Calculated properties

We ran r²SCAN on r²SCAN+rVV10 geometries on a free-standing (101) slab of tetragonal (P42/nmc) Hf₀.₅Zr₀.₅O₂ with 6 cation layers (indexed on a 3.6 × 3.6 × 5.2 Å cell, Hf and Zr in alternate planes, bare, doped with 1 Mg for Hf and 1 O vacancy per 45 Å² cell, dopants in the outermost cation layer) (remark: the same calculation in r2SCAN+rVV10 missed its lab check; the doped film is only metastable; includes the doped film's leaving its phase with the dopants in the middle) and found that its segregation energy from the film center, negative if favorable is -0.061 eV per Mg.